Computed values

SOGGA run on O6SbScZn2 (R3, no. 146), neutral V_Sc, 40-atom simulation cell finished: net spin magnetization integrated over the cell = 3.001 μB, largest single-site spin moment (m_max) = 0.235 μB
HSE06+D3(BJ) run on In4SSe2Te (Pm, no. 6), Sn_In (site 4 of 8), 1 out of 16 (remark: doubtful) finished: net spin magnetization integrated over the cell = 0.500 μB, largest single-site spin moment (m_max) = 0.084 μB
PBEsol run on silicon(IV) oxide (SiO2) (C2/m, no. 12), Ag_Si (site 2 of 3), 1 out of 12 finished: net spin magnetization integrated over the cell = 1 μB, largest single-site spin moment (m_max) = 0.167 μB
PBEsol run on AlO6ScY2 (C2/m, no. 12), Cl_O (3-fold site), 1 out of 36 finished: net spin magnetization integrated over the cell = 1 μB, largest single-site spin moment (m_max) = 0.093 μB
r2SCAN+rVV10 run on pyrochlore Mn2O7Sc2, Cd_Sc, 1 out of 8 finished: net spin magnetization integrated over the cell = 23 μB, largest single-site spin moment (m_max) = 2.668 μB
CAM-B3LYP run on chalcopyrite copper aluminium disulphide, Sn_Cu, 1 out of 10 finished: net spin magnetization integrated over the cell = 1 μB, largest single-site spin moment (m_max) = 0.290 μB
r2SCAN+rVV10 run on ScCd3InO6 (R3m), neutral Sc vacancy, 44-atom cell finished: net spin magnetization integrated over the cell = 3 μB, largest single-site spin moment (m_max) = 0.317 μB
PBEsol run on ClCsF6 (R-3, no. 148), neutral Li_i, 24-atom simulation cell finished: net spin magnetization integrated over the cell = 1 μB, largest single-site spin moment (m_max) = 0.336 μB